At the r2SCAN+rVV10 level, an unsupported 16-cation-layer (011) slab cleaved from ferroelectric o-HfO₂ (Pca21) (polar axis c, bare, faces named by its polarization as cut) (remark: not checked against measurements; the film left that phase as it relaxed, and what it became depends on the search; the phase may yet survive in DFT; a lower form may have been missed) shows a layer-averaged bond length for cation layer 1 (layer 1 at the positive polar face) of 2.104 angstrom, a layer-averaged bond length for cation layer 2 (layer 1 at the positive polar face) of 2.128 angstrom, a layer-averaged bond length for cation layer 3 (layer 1 at the positive polar face) of 2.108 angstrom, a layer-averaged bond length for cation layer 4 (layer 1 at the positive polar face) of 2.118 angstrom, a layer-averaged bond length for cation layer 5 (layer 1 at the positive polar face) of 2.113 angstrom and a layer-averaged bond length for cation layer 6 (layer 1 at the positive polar face) of 2.116 angstrom.
At the r2SCAN+rVV10 level, a free-standing ZrO₂ slab (parent phase: monoclinic P21/c, orientation: (001), cation layers: 8) (with 2 × (O replaced by 2 F) on each face per 27 Å² cell) (remark: not checked against measurements) shows an average bond length in cation layer 1 from the surface (averaged over both surfaces) of 2.094 angstrom, an average bond length in cation layer 2 from the surface (averaged over both surfaces) of 2.147 angstrom, an average bond length in cation layer 3 from the surface (averaged over both surfaces) of 2.144 angstrom and an average bond length in cation layer 4 from the surface (averaged over both surfaces) of 2.144 angstrom.
At the r2SCAN+rVV10 level, an unsupported 6-cation-layer (111) slab cleaved from ferroelectric o-Hf₀.₅Zr₀.₅O₂ (Pca21) (polar axis c, Hf and Zr in alternate planes, 1×2 cell, with 2 × (OH⁻ added on the positive face and H⁺ added on the negative face) per 91 Å² cell) (remark: not checked against measurements) shows a layer-averaged bond length for cation layer 1 (layer 1 at the positive polar face) of 2.141 angstrom, a layer-averaged bond length for cation layer 2 (layer 1 at the positive polar face) of 2.139 angstrom, a layer-averaged bond length for cation layer 3 (layer 1 at the positive polar face) of 2.140 angstrom, a layer-averaged bond length for cation layer 4 (layer 1 at the positive polar face) of 2.139 angstrom, a layer-averaged bond length for cation layer 5 (layer 1 at the positive polar face) of 2.139 angstrom and a layer-averaged bond length for cation layer 6 (layer 1 at the positive polar face) of 2.119 angstrom.